| formula | symmetry | system | theory | remark | result |
|---|---|---|---|---|---|
| TaNb2SiGe5 | C2 | +2.4% biaxial strain parallel to (001), zero out-of-plane strain | HSE03+SOC | - | electronic density of states near the Fermi level (within about 0.2 eV) 0.337 states/eV per atom |
| Ti2CoPd2Si4 | P-3m1 | +0.8% uniaxial strain along [11-20] | r2SCAN | - | electronic density of states near the Fermi level (within about 0.2 eV) 0.587 states/eV per atom; E_strain 0.455 meV per atom; uniaxial stress (tension positive) 1.018 GPa |
| Mg4Mo2N | I4/mmm | - | HSE03 | - | electronic density of states near the Fermi level (within about 0.2 eV) 0.384 states/eV per atom |
| Mg5CoS6 | C2/m | - | PET-OMat-S (machine-learned potential) | - | lowest optical-branch frequency at the BZ center (negative for an imaginary mode) 120.1 1/cm |
| BAl2N2As | P3m1 | - | vdW-DF2 | - | volume 12.4 Å3/atom |
| Sc2FeAlC | P4/mmm | - | HSE06 | - | electronic density of states near the Fermi level (within about 0.2 eV) 0.341 states/eV per atom; Hill shear modulus 93.01 GPa; Young's modulus (Voigt–Reuss–Hill average) 228.1 GPa; elastic stiffness coefficient c11 294.4 GPa; elastic stiffness coefficient c12 15.97 GPa; elastic stiffness coefficient c13 67.13 GPa |
| Zr6C | P-31m | - | PBEsol | - | lowest optical-branch frequency at the BZ center (negative for an imaginary mode) 103.5 1/cm |
| ordered ZnS0.25Te0.75 | R3m | - | r2SCAN | - | density ρ 5.351 g/cc; average nearest-neighbor distance ⟨dNN⟩ 2.526 Å; cell length a 4.206 Å; cell length c 41.09 Å; average distance from the Zn site to its 4 nearest neighbors 2.576 Å |
| PbNiRhPrSb | P4/nmm | - | PBEsol+SOC | - | calculated band-gap energy 0.00 eV |
| AgMnTiS4 | Imma | - | r2SCAN | - | total magnetic moment per atom 0.00 Bohr magnetons per atom |
| Si6CSn4Ge | P1 | at 2 gigapascals | r2SCAN | - | first-shell Si bond distance (max.) 2.630 Å; change in cell volume -2.409 % |
| Ni3Co2 | I4/mmm | - | PBEsol | without LO-TO splitting | highest phonon wavenumber at q = 0 (without LO–TO splitting) 293 1/cm |